Computed values

crystal, symmetry, case, method, remark, "Q (V_Hf mechanism, equilibrium, Hf-rich, from the most stable site) [eV]", "equilibrium activation energy for diffusion by the Hf vacancy mechanism, relative to its most stable site (B-rich limit) [eV]"
HfB2, P6/mmm, "dissolved K, rich limits set by the pure elements or spontaneous vacancies, ignoring other compounds", optB86b-vdW on r2SCAN geometries, the same calculation in r2SCAN missed its lab check; may not be converged with the cell's size; this route is in doubt, 10.60, 7.48